DFT results

1. Ba2Pt4AsP (space group F222): r²SCAN ρ 8.938 g/cm³, average distance from each atom to its closest neighbor 2.609 Å, average distance between P and its 4 nearest neighbours 2.276 Å, average distance between As and its 4 nearest neighbours 2.441 Å
2. SrPdNiGa5 (space group Imm2), (010) surface, 7.1 Å film: HSE12s work function 3.8 eV